First-principles data

HfPdSi (010) surface (space group Pnma, orthorhombic), 5.8 Å film by HSE06 hybrid DFT -> work function 4.39 eV